Calculated properties

Q: What does LDA give for a (100) thin film of LaCoSi (thickness ≈ 8 Å, indices referred to the ordered cell, Ga substituted for the outermost Si)?
A: The calculated band gap is 0.00 eV.

Task: estimate the MACE-MPA-0 (machine-learned potential) result for Zn₆Se₃Te₂S (P1, No. 1).
Answer: formation energy -0.46 eV/atom

Task: estimate the GGA-PBEsol result for the (112̄0) HfNbCN surface (R3m, No. 160) (slab thickness = 9.5 Å) (remark: doubtful).
Answer: density of states within about 0.2 eV of the Fermi level 0.284 states/eV per atom

Q: What does HSE give for KO3Br (R3m)?
A: The calculated smallest direct gap is 5.599 eV.